Computed values

Cl segregated at the Σ9 (114)[1-10] symmetric tilt grain boundary in fcc Rh, one solute per 1.23 nm² of boundary area by RPBE (remark: the same calculation in r2SCAN missed its lab check) => segregation energy at the most stable site, relative to a substitutional site in bulk Rh (negative = favorable segregation) -0.87 eV